DFT results

According to HSE06 ΔSCF on r²SCAN geometries, a random atom in amorphous In-Ga oxide (In:Ga = 1:5) (defect-free) (remark: not checked against measurements; a learned potential made the glass) has a Ga 2p core-level shift (CLS) averaged over 4 sites and referenced to the mean Ga binding energy in the defect-free film of -0.03 eV, a Ga 2p BE shift vs. the defect-free film's Ga mean (lowest of 4 sites) of -0.53 eV, a highest Ga 2p core-level shift among 4 sites, relative to the mean Ga 2p binding energy of the defect-free film of 0.30 eV, a 1σ width of the Ga 2p core-level shift (CLS) distribution for 4 sites of 0.36 eV, an In 3d core-level shift (CLS) averaged over 4 sites and referenced to the mean In binding energy in the defect-free film of 0.09 eV and an In 3d BE shift vs. the defect-free film's In mean (lowest of 4 sites) of -0.39 eV.
At the scalar-relativistic LDA level, an isolated pair of neutral P and Ga atoms (lowest electronic state found, spin-unrestricted) (remark: unlike r2SCAN's) shows a twice the total spin projection (2S_z) at 1.8 Å of 0.00.